GdSBr (Pmmn)
functional: r²SCAN+rVV10
incompressibility: 25 GPa

(120) MgCdS2 surface (#33)
functional: r2SCAN
ionisation energy: 6.47 eV